Computed values

crystal & system & theory & remark & shortest bond from adsorbate Rh to surface Si [Å] & shortest bond from adsorbate Rh to surface Rh [Å] & shortest bond from adsorbate C to surface Rh [Å] & longest Rh-C bond length within the adsorbate [Å] & longest C-O bond length within the adsorbate [Å] & Rh-Cl bond length within the adsorbate [Å] \\
\hline
RhCl(CO)2 adsorbed on Si-terminated MnP-type RhSi(011) (axes b < a < c) precovered with 7.6 CH3 per nm² & 1.58 nm² surface supercell & rev-vdW-DF2 & the surface itself rearranges; the layer rearranges into a higher form than its reference, and a lower one may exist; the search may have missed a lower arrangement of the layer & 2.36 & 2.74 & 2.04 & 2.05 & 1.18 & 2.39 \\